Formula; Space group; System; Theory; Remark; Result
a free-standing (-111) film of 3 cation layers cut from monoclinic (P21/c) ZrO2; -; with 4 H2O taken up on each face per 44 Å² cell; HSE06 on r2SCAN+rVV10 geometries; "not checked against measurements; some molecules are loosely bound and turn easily; sensitive to the arrangement of H; the k-mesh can miss a band edge"; "ionisation energy (face with the higher vacuum level) 7.33 eV; ionisation energy (face with the lower vacuum level) 6.41 eV; electron affinity (face with the higher vacuum level) 1.85 eV; electron affinity (face with the lower vacuum level) 0.93 eV; calculated band gap (counting any surface states) 5.48 eV"
aqueous-phase complex formation equilibrium [Al(H2O)6]³⁺ + C6H5O⁻ ⇄ [Al(C6H5O)(H2O)5]²⁺ + H2O; -; ligand, in any protonation state: phenolate; r2SCAN-D4/SMD//B3LYP-D4 with 12 explicit outer waters; "the same calculation in ωB97M-V/SMD missed its lab check; the method's mean absolute error on like measurements is 1.9 log units"; log10 of the binding constant at 25 °C 2.5
Si substituting for Co at the Σ5 (310)[001] symmetric tilt grain boundary in fluorite CoSi2; -; solute coverage 1.12 atoms/nm²; r2SCAN meta-GGA; "not checked against measurements; a lower structure may exist"; segregation energy from the same sort of site in bulk CoSi2 (negative if bound) (most stable site) -1.24 eV
TiN(111), with a full layer of O in the places of the next N, and H on one O in three; -; trimethylaluminium adsorbed, 0.93 nm² cell; transition-state theory on r2SCAN+rVV10; not checked against measurements; "Arrhenius activation energy of molecular desorption (250 °C) 1.60 eV; log10 of the prefactor of molecular desorption in s⁻¹ (250 °C) 19.3; log10 of the rate constant of molecular desorption in s⁻¹ (150 °C) 0.2; log10 of the rate constant of molecular desorption in s⁻¹ (250 °C) 3.9; log10 of the rate constant of molecular desorption in s⁻¹ (350 °C) 6.3; log10 of the rate constant of molecular desorption in s⁻¹ (450 °C) 8.1"
isolated CH4 molecule on defect-free, free-standing hexagonal bilayer SiO2; -; -; transition-state theory on r2SCAN+rVV10; "not checked against measurements; rough, by a factor of ten or more; no tunnelling"; "log10 of the rate of crossing the barrier through the sheet in s⁻¹ (per opening, from the gas at 1 bar, 25 °C) -28.2; log10 of the prefactor for crossing the barrier through the sheet in s⁻¹ (per opening, from the gas at 1 bar, 25 °C) 2.7; log10 of the rate of crossing the barrier through the sheet in s⁻¹ (per opening, from the gas at 1 bar, 400 °C) -9.6; log10 of the prefactor for crossing the barrier through the sheet in s⁻¹ (per opening, from the gas at 1 bar, 400 °C) 4.1"
t-HfO2:Gd (P42/nmc) with 6.25% Gd on the cation sublattice and 1.56% charge-compensating V_O on the O sublattice; -; coherent with the (001) plane of the polar phase at +3% biaxial strain, in its own most stable orientation, one SQS supercell (Hf30Gd2O63); DFT-LDA; "the same calculation in r2SCAN+rVV10 missed its lab check; the tetragonal cell is distorted, and is tetragonal only on average"; "mean static permittivity (at fixed strain) 25.7; static permittivity normal to the film (at fixed strain, with its fourfold axis in the film's plane) 26.2; lowest principal static permittivity (at fixed strain) 17.8; middle principal static permittivity (at fixed strain) 26.1; highest principal static permittivity (at fixed strain) 33.2"
RhSi; Pnma; randomly placed Rh atoms on Si sites, 6.0 per 100 lattice sites, or 12% of the Si sites; r2SCAN on PBEsol geometries; "many defects may have changed form on relaxing; a cell changed shape, which a film might not allow"; density of states at the Fermi level 0.42 states/(eV atom)
hexagonal La2O3; #164; Ni_i; r2SCAN meta-GGA; a lower state may be missing; "unpaired electrons (charge +4) 0.0; unpaired electrons (charge +3) 1; unpaired electrons (charge +2) 2; unpaired electrons (charge +1) 1; unpaired electrons (charge 0) 0.0; unpaired electrons (charge -2) 0.0"